According to r2SCAN + SOC, CB electrons in As2 Ba1 O8 Zr1 in C2/m has a Seebeck coefficient at 900 K (doping 1e+18 per cm³) of -668 μV/K, a Seebeck coefficient at 900 K (doping 1e+19 per cm³) of -470 μV/K, a Seebeck coefficient at 900 K (doping 1e+20 per cm³) of -272 μV/K and a Seebeck coefficient at 900 K (doping 1e+21 per cm³) of -88 μV/K. According to HSE06 + SOC, holes in AuRhS2 in R-3m has a Seebeck coefficient at 900 K (doping 1e+18 per cm³) of 739 μV/K, a Seebeck coefficient at 900 K (doping 1e+19 per cm³) of 542 μV/K, a Seebeck coefficient at 900 K (doping 1e+20 per cm³) of 345 μV/K and a Seebeck coefficient at 900 K (doping 1e+21 per cm³) of 160 μV/K. According to r2SCAN + SOC, CB electrons in Ca2 O4 Ti1 in Pnma has a Seebeck coefficient at 900 K (doping 1e+18 per cm³) of -664 μV/K, a Seebeck coefficient at 900 K (doping 1e+19 per cm³) of -466 μV/K, a Seebeck coefficient at 900 K (doping 1e+20 per cm³) of -272 μV/K and a Seebeck coefficient at 900 K (doping 1e+21 per cm³) of -108 μV/K. At the r2SCAN + SOC level, electrons in HoB4 in P4/mbm (remark: The undoped crystal's own electrons and holes change the coefficient by 10 μV/K or more up to 10²¹ per cm³ at 300 K, up to 10²¹ at 600 K and up to 10²¹ at 900 K, and the second set's often at heavier doping and lower temperature too. Those values, of which some even have their sign reversed, hang on the overlap, and on giving electrons and holes the same relaxation time. r2SCAN can close a real gap) shows a Seebeck coefficient at 900 K (doping 1e+18 per cm³) of 2 μV/K, a Seebeck coefficient at 900 K (doping 1e+19 per cm³) of 2 μV/K, a Seebeck coefficient at 900 K (doping 1e+20 per cm³) of 1 μV/K and a Seebeck coefficient at 900 K (doping 1e+21 per cm³) of -8 μV/K. According to HSE06 + SOC, CB electrons in As3 Be2 P1 Sn2 in C2 has a Seebeck coefficient at 900 K (doping 1e+18 per cm³) of -631 μV/K, a Seebeck coefficient at 900 K (doping 1e+19 per cm³) of -435 μV/K, a Seebeck coefficient at 900 K (doping 1e+20 per cm³) of -252 μV/K and a Seebeck coefficient at 900 K (doping 1e+21 per cm³) of -133 μV/K. At the r2SCAN + SOC level, CB electrons in orthorhombic Sr2ScGaO5 shows a Seebeck coefficient at 900 K (doping 1e+18 per cm³) of -543 μV/K, a Seebeck coefficient at 900 K (doping 1e+19 per cm³) of -347 μV/K and a Seebeck coefficient at 900 K (doping 1e+20 per cm³) of -164 μV/K. According to r2SCAN + SOC, CB electrons in Se3 Si1 Tl2 in P-1 has a Seebeck coefficient at 900 K (doping 1e+18 per cm³) of -713 μV/K, a Seebeck coefficient at 900 K (doping 1e+19 per cm³) of -515 μV/K, a Seebeck coefficient at 900 K (doping 1e+20 per cm³) of -318 μV/K and a Seebeck coefficient at 900 K (doping 1e+21 per cm³) of -127 μV/K. At the HSE06 + SOC level, CB electrons in B3 Ba2 O9 Sc1 Zn1 in P-1 shows a Seebeck coefficient at 900 K (doping 1e+18 per cm³) of -578 μV/K, a Seebeck coefficient at 900 K (doping 1e+19 per cm³) of -380 μV/K, a Seebeck coefficient at 900 K (doping 1e+20 per cm³) of -192 μV/K and a Seebeck coefficient at 900 K (doping 1e+21 per cm³) of -39 μV/K. At the r2SCAN + SOC level, CB electrons in Ca2 O16 Ti7 in R-3 (remark: The electrons are so heavy that they may hop rather than move in bands, which the calculation assumes) shows a Seebeck coefficient at 900 K (doping 1e+18 per cm³) of -879 μV/K, a Seebeck coefficient at 900 K (doping 1e+19 per cm³) of -681 μV/K, a Seebeck coefficient at 900 K (doping 1e+20 per cm³) of -482 μV/K and a Seebeck coefficient at 900 K (doping 1e+21 per cm³) of -283 μV/K. According to r2SCAN + SOC, CB electrons in Al1 Nb1 O4 in P2/c has a Seebeck coefficient at 900 K (doping 1e+18 per cm³) of -813 μV/K, a Seebeck coefficient at 900 K (doping 1e+19 per cm³) of -614 μV/K, a Seebeck coefficient at 900 K (doping 1e+20 per cm³) of -417 μV/K and a Seebeck coefficient at 900 K (doping 1e+21 per cm³) of -227 μV/K. At the HSE06 + SOC level, CB electrons in Al4 Ba1 O7 in C2/c shows a Seebeck coefficient at 900 K (doping 1e+18 per cm³) of -528 μV/K, a Seebeck coefficient at 900 K (doping 1e+19 per cm³) of -331 μV/K and a Seebeck coefficient at 900 K (doping 1e+20 per cm³) of -150 μV/K. According to HSE06 + SOC, hole carriers in F6 Sn1 Tl2 in P-3m1 has a Seebeck coefficient at 900 K (doping 1e+18 per cm³) of 885 μV/K, a Seebeck coefficient at 900 K (doping 1e+19 per cm³) of 687 μV/K, a Seebeck coefficient at 900 K (doping 1e+20 per cm³) of 488 μV/K and a Seebeck coefficient at 900 K (doping 1e+21 per cm³) of 288 μV/K.